Q: What does HSE06 ΔSCF on r²SCAN+rVV10 geometries give for an O atom (in C8H19N2OW; bonded to H and W; accepting an H bond from O, donating an H bond to O) of the adsorbed product of the step O-W(NtBu)2(NMe2)* + H2O → O-W(NtBu)2(OH)* + HNMe2 (earlier: W(NtBu)2(NMe2)2 binds at O-H and loses NMe2 as HNMe2) on (101)-oriented α-cristobalite SiO$_{2}$ with a single-silanol surface concentration of 4.9 × 10¹⁴ cm⁻² (coverage 0.61 × 10¹⁴ cm⁻²) (remark: its lab check passed, but had no case like this; the product may have lower forms)?
A: The core-level O 1s binding energy (from the vacuum level of the adsorbate-free surface, calibrated to one measured line) is 537.59 eV and the core-level O 1s binding-energy shift (relative to the substrate's own line) is -0.36 eV.